Computed values

* (101)-oriented alpha-cristobalite SiO2 with a silanol number of 4.9 OH/nm2 (all single silanols), reaction O-SiH3* + AcOH → O-SiH2(OAc)* + H2 (co-reactant's ligand exchange; following O-H* + SiH3(NiPr2) → O-SiH3* + HNiPr2; the grafted Si is bonded to one O of the surface), 1.63 nm² cell: transition-state theory on HSE06-D3(BJ)//r²SCAN+rVV10 with a CCSD(T) cluster correction (remark: r2SCAN+rVV10 missed its lab check on barriers) common logarithm of the rate coefficient in s⁻¹ for reaction from the adsorbed state at T = 300 °C -0.1, common logarithm of the rate coefficient in s⁻¹ for reaction from the adsorbed state at T = 400 °C 1.6